Simulation summary

When monoclinic LuBS<sub>3</sub> (space group C2/m, #12) (on the lattice of LaBS3) is calculated with r²SCAN (remark: without LO-TO splitting), the top zone-centre optical mode is 670 cm-1.

We ran PBEsol on monoclinic Sr<sub>5</sub>ZnO<sub>6</sub> (space group C2/m, #12) (remark: without LO-TO splitting) and found that its top zone-centre optical mode is 448 cm-1.